| Formula | Symmetry | System | Functional | Remark | Formation energy [eV/atom] | expt. |
|---|---|---|---|---|---|---|
| BaSrHfTiO6 | P4/nmm | - | GGA-PBE | doubtful: it includes the strain energy of another functional's geometry | -3.2 | - |
| boron nitride (BN) | P6_3/mmc | started as NiAs type | rev-vdW-DF2 | - | 0.4 | BN (phase not stated): formation enthalpy -59.97 kcal/mol, or -1.3 eV/atom (298 K, crystalline, fluorine bomb calorimetry) |
| platinum monobismuthide (PtBi) | Pm-3m | - | PET-OMat-S (machine-learned potential) | - | 0.0 | - |
| HfZr2TiO8 | Cmmm | - | SevenNet-l3i5 (machine-learned potential) | - | -3.3 | - |
| MoTl2B2 | Imm2 | - | LDA | doubtful: it includes the strain energy of another functional's geometry | 0.7 | - |
| RuNiSi4 | P4/mmm | - | GGA-PBEsol | - | -0.4 | - |
| Mo2Se3Te | P-3m1 | P-3m1 order with 24% unlike pairs | PBE+D3(BJ) | - | -0.6 | - |
| PbNbO3 | I4/m | - | SevenNet-l3i5 (machine-learned potential) | doubtful: it relaxed to a cell whose proportions differ from the given one's by over 8% | -1.9 | - |
| Mg2CdZnO4 | P3m1 | P3m1 order with 30% unlike pairs | GGA-PBE | - | -1.9 | - |
| PbAl2HfO6 | Imm2 | - | GGA-PBEsol | - | -2.8 | - |
| TaHfC2 | P-6m2 | - | LAK | - | -0.7 | - |
| Hg2SSe | R3m | - | PET-OMat-S (machine-learned potential) | - | -0.2 | - |
| SnSiC2 | P-6m2 | - | rev-vdW-DF2 | - | 1.1 | - |
| Au3CuSn4 | P2/m | - | rSCAN | doubtful: it includes the strain energy of another functional's geometry | -0.1 | - |
| Cs2BrI | P4/mmm | - | PET-MAD-S 1.6+D3(BJ) (machine-learned potential) | - | -2.1 | - |
| Mn6PbGe | P4/mmm | - | MS2 | not the ground state; doubtful: it includes the strain energy of another functional's geometry | 0.1 | - |